Computed values

| Crystal | Symmetry | Functional | Result |
|---|---|---|---|
| C15H17AuBrN5 | P-1 | r2SCAN+rVV10 | electron effective mass 2.10 electron masses |
| Ba12O2Pd5 | C2/m, #12 | DFT (r2SCAN) | formation energy -0.85 eV per atom |
| La4ZnAl2 | R-3m | DFT (r2SCAN) | states at the Fermi level 0.95 per eV per atom |
| Bi2Eu3Na3Sb | P-62m, #189 | r2SCAN+rVV10 | field gradient Vzz (Na) 0.32 ×10²¹ V/m²; field gradient's asymmetry (Na) 0.90; quadrupole coupling size (Na) 0.809 MHz; highest NQR line (Na) 0.456 MHz; field gradient Vzz (Eu) 8.50 ×10²¹ V/m²; field gradient's asymmetry (Eu) 0.09 |
| La2Rh2Ge | C2/c | DFT (r2SCAN) | elastic constant (C44) 21.9 GPa; elastic constant (C55) 28.2 GPa; elastic constant (C66) 34.1 GPa; elastic constant (C15) -6.3 GPa; elastic constant (C25) 12.4 GPa; elastic constant (C35) -3.1 GPa |
| BiO3Pt | P21/m, #11 | DFT (r2SCAN) | mean Bader charge (Bi) 1.93 e; mean Bader charge (Pt) 1.24 e; mean Bader charge (O) -1.06 e |
| Ca2Ir3RhSn4 | P-4m2, #115 | DFT (r2SCAN) | plasma frequency 3.57 eV; rms Fermi velocity 4.81 ×10⁵ m/s; resistivity times mean free path 20.1 ×10⁻¹⁶ Ω m²; lowest plasma frequency 2.17 eV; highest plasma frequency 4.09 eV; resistivity times mean free path along best axis 15.3 ×10⁻¹⁶ Ω m² |
| PtRhY2 | P4/mmm, #123 | DFT (r2SCAN) | unscreened plasma energy of free electrons 5.85 eV; least unscreened plasma energy over polarisations 5.67 eV; lowest plasmon 11.35 eV; plasmonic quality −ε1/ε2 at 633 nm 0.57; sunlight absorbed by an opaque piece 39 %; daylight through a 10 nm film 43 % |
| NpS6Sr2U | P21/c, #14 | r2SCAN+rVV10 | other spins edge below the valence band top 1.47 eV; other spins edge above the conduction band bottom 1.01 eV |
| BiCa4Rh | C2/c, #15 | DFT (r2SCAN) | elastic constant (C11) 57.4 GPa; elastic constant (C12) 12.3 GPa; elastic constant (C13) 16.1 GPa; elastic constant (C22) 53.4 GPa; elastic constant (C23) 16.9 GPa; elastic constant (C33) 65.3 GPa |
| Al2Mg2Y | I4/mmm, #139 | DFT (r2SCAN) | field gradient Vzz (Al) -0.63 ×10²¹ V/m²; field gradient's asymmetry (Al) 0.00; quadrupole coupling size (Al) 2.22 MHz; highest NQR line (Al) 0.665 MHz |
| AlBa3GaSn2 | Imm2, #44 | DFT (r2SCAN) | states at Fermi level with spin-orbit coupling 0.33 per eV per atom |